DFT results

Co3Ir2Pt2 (space group C2/m) was studied in r2SCAN meta-GGA, where its occupation n_3d per Co atom equals 7.6, its barycentre of the filled part of the Co 3d band referenced to the Fermi energy equals -2.78 eV, its occupation n_5d per Ir atom equals 8.0, its barycentre of the filled part of the Ir 5d band referenced to the Fermi energy equals -3.52 eV, its occupation n_5d per Pt atom equals 9.0 and its barycentre of the filled part of the Pt 5d band referenced to the Fermi energy equals -3.92 eV.